Computed values

amorphous SiO$_2$ surface model (OH coverage = 4.1 nm⁻²), band of the bend of OH bonded to Si (mixed with the antisymmetric Si-O stretch of OH bonded to Si; the 3rd highest in wavenumber of 3 such; one mode per cell) at the reacting site before the step O-H* + (O)2Hf(NEtMe)2* → (O)3Hf(NEtMe)* + HNEtMe (earlier: Hf(NEtMe)4 binds at O-H and loses NEtMe as HNEtMe, then the grafted group loses NEtMe as HNEtMe to another O-H), 1.5 nm² supercell; r²SCAN+rVV10 (remark: such values missed their lab check in r2SCAN+rVV10; one small patch, and a learned potential made the glass); harmonic wavenumber: 890 1/cm; harmonic frequency of the deuterated isotopologue (D replacing H): 671 1/cm